First-principles data

r²SCAN gives NaPr$_{2}$RuO$_{6}$ [P2$_{1}$/c] (remark: 4f levels left out) a calculated least direct gap of 1.56 eV. r²SCAN+U gives CsFeTiO4 [Pmma] a magnetic moment of 0.00 μB per atom. r²SCAN+rVV10 gives Tl$_{2}$Au$_{2}$ThTe$_{4}$ [C2/m] a density of 9.40 g/cm³ and a cohesive energy of 3.81 eV/atom. r²SCAN+U gives Tl$_{2}$Fe$_{2}$Cr$_{2}$O$_{11}$ [R3m] a volume of 14.0 Å³ per atom. PBE predicts that Bi$_{3}$O$_{3}$ClF$_{2}$ [Aem2] has a magnetic moment of 0.00 μB per atom. a fit to the RPA's screening (on r²SCAN's bands) predicts that beryllium carbonate [P3$_{1}$21] has an inverse range of the screening of 1.50 Å⁻¹. HSE06 gives CsAu$_{3}$S$_{2}$ [Cmcm] a calculated least direct gap of 3.17 eV. r²SCAN+rVV10 predicts that CsPb2CoO6 [P-31m] has a shear modulus of 28 GPa and a Young's modulus of 72 GPa.